Computed values

compound  theory  remark  result
CaF2(110) (Fm-3m)/La3TaO7(001) (Cmcm), coincidence cell 2  r²SCAN+rVV10  -  work of interfacial separation 1.67 J/m2; closest atomic contact across the interface 2.30 Å; interface dipole 0.514 eV
TiAl(001) (P4/mmm)/SrO2(001) (I4/mmm)  r²SCAN+rVV10  this method failed a lab check: work of separation  work of interfacial separation 8.09 J/m2
NaF(100) (Fm-3m)/BeO(10-10) (P63mc), coincidence cell 2  r²SCAN+rVV10  -  work of interfacial separation 0.729 J/m2; closest atomic contact across the interface 1.66 Å; interface dipole -2.15 eV
P41212 TeO2(101) on P42/mbc SeO2(100)  r²SCAN+rVV10  -  work of interfacial separation 0.227 J/m2; closest atomic contact across the interface 2.55 Å; interface dipole 0.234 eV
BiOI(001) (P4/nmm)/LaSF(001) (P4/nmm), coincidence cell 2  r²SCAN+rVV10  -  work of interfacial separation 0.220 J/m2; closest atomic contact across the interface 3.64 Å; interface dipole -0.183 eV
SnO2(100) (P42/mnm)/BaS3(001) (P-421m)  r²SCAN+rVV10  -  work of interfacial separation 1.01 J/m2; closest atomic contact across the interface 2.59 Å; interface dipole 0.947 eV
CoB(110) (Pnma)/SrSnO3(010) (Pnma), coincidence cell 4  r²SCAN+rVV10  this method failed a lab check: work of separation  work of interfacial separation 2.67 J/m2
TiO2(110) (P42/mnm)/CuBS2(101) (I-42d)  r²SCAN+rVV10  -  work of interfacial separation 0.469 J/m2; closest atomic contact across the interface 1.98 Å; interface dipole 0.278 eV